Calculated properties

PBEsol, with HSE06's band energies gives BeNH [P4/nmm] (carriers: electrons) an acoustic phonons' share of the electrons' resistance, to the nearest 5% of 60 % and an electrons' density-of-states mass on HSE06's bands of 0.55 mₑ.

PBEsol, with HSE06's band energies gives 2H epsilon-GaSe (carriers: electrons) an acoustic phonons' share of the electrons' resistance, to the nearest 5% of 15 % and an electrons' density-of-states mass on HSE06's bands of 0.23 mₑ.